First-principles data

Crystal & Symmetry & Case & Theory & Remark & Result & measured \\
\hline
Pt7Al & Fm-3m & on the lattice of Ir7Al & r2SCAN+rVV10 & doubtful & density of electronic states g(E) within roughly 0.2 eV on either side of the Fermi level 0.939 states/eV per atom & - \\
AuIrSc$_4$ & P4/mmm & on the lattice of Ti4IrAu & WC & - & density of electronic states g(E) within roughly 0.2 eV on either side of the Fermi level 0.595 states/eV per atom; near-E$_F$ spin polarization -7.61 %; maximum local spin moment 0.451 Bohr magnetons & - \\
SnCuAgTi & F$\bar{4}$3m & - & DFT-PBEsol & - & density of electronic states g(E) within roughly 0.2 eV on either side of the Fermi level 1.002 states/eV per atom; average Fermi velocity 2.275 10⁵ m/s; elastic stiffness coefficient c$_{11}$ 122.5 GPa; elastic stiffness coefficient c$_{12}$ 124.5 GPa; elastic stiffness coefficient c$_{44}$ 49.85 GPa & - \\
ZrTa2N & P4/nmm & - & MS-B86bl & - & density of electronic states g(E) within roughly 0.2 eV on either side of the Fermi level 0.630 states/eV per atom & - \\
AlZn$_2$ & Fm$\bar{3}$m & - & vdW-DF3-opt2 & - & density of electronic states g(E) within roughly 0.2 eV on either side of the Fermi level 0.334 states/eV per atom; average Fermi velocity 12.45 10⁵ m/s & - \\
L12 Ni$_3$Mn & - & -1% uniaxial strain along [110] & DFT-r2SCAN & - & density of electronic states g(E) within roughly 0.2 eV on either side of the Fermi level 0.480 states/eV per atom; average Fermi velocity 4.670 10⁵ m/s; near-E$_F$ spin polarization -24.02 %; maximum local spin moment 3.608 Bohr magnetons; strain energy 1.005 meV/atom; σ (uniaxial, tension positive) -2.926 GPa & unstrained Ni3Mn (Pm-3m): ordered moment 3.2 μB (for Mn, ordered alloy) \\
Al$_3$AuRu$_2$ & Cmmm & - & DFT (LDA) & - & density of electronic states g(E) within roughly 0.2 eV on either side of the Fermi level 0.207 states/eV per atom & - \\
Mg3Y3PdSi2 & P-62m & - & optB86b-vdW & - & density of electronic states g(E) within roughly 0.2 eV on either side of the Fermi level 0.409 states/eV per atom & - \\
In2Al3N3P2 & R3m & - & r2SCAN+SOC & - & density of electronic states g(E) within roughly 0.2 eV on either side of the Fermi level 0.062 states/eV per atom & - \\
NiCdOS & P4/nmm & - & DFT-PBEsol & - & density of electronic states g(E) within roughly 0.2 eV on either side of the Fermi level 0.497 states/eV per atom; polycrystalline shear modulus in the Voigt-Reuss-Hill approximation 22.78 GPa; isotropic Young's modulus in the Voigt–Reuss–Hill (VRH) scheme 62.99 GPa; elastic stiffness coefficient c$_{11}$ 233.3 GPa; elastic stiffness coefficient c$_{12}$ 111.5 GPa; elastic stiffness coefficient c$_{13}$ 56.20 GPa & - \\
NbCoMo4 & Cmmm & on the lattice of NbWMo4 & r2SCAN+rVV10 & - & density of electronic states g(E) within roughly 0.2 eV on either side of the Fermi level 0.835 states/eV per atom; near-E$_F$ spin polarization 15.03 %; maximum local spin moment 1.988 Bohr magnetons & - \\
SnGaZn$_4$Sr$_2$Ge$_2$ & Amm2 & - & DFT-PBEsol & - & density of electronic states g(E) within roughly 0.2 eV on either side of the Fermi level 0.202 states/eV per atom & - \\
D019 InTi$_3$ & P6$_3$/mmc & - & HISS & - & density of electronic states g(E) within roughly 0.2 eV on either side of the Fermi level 0.384 states/eV per atom & - \\
CGe2Si5 & R3m & - & DFT-r2SCAN & - & density of electronic states g(E) within roughly 0.2 eV on either side of the Fermi level 0.059 states/eV per atom & - \\
Pd$_2$Ti & I4/mmm & +3% uniaxial strain along [100] & DFT-r2SCAN & - & density of electronic states g(E) within roughly 0.2 eV on either side of the Fermi level 0.519 states/eV per atom; average Fermi velocity 3.832 10⁵ m/s; σ (uniaxial, tension positive) -1.276 GPa & - \\
VWTiC$_3$ & P3m1 & - & N12 & - & density of electronic states g(E) within roughly 0.2 eV on either side of the Fermi level 0.470 states/eV per atom & - \\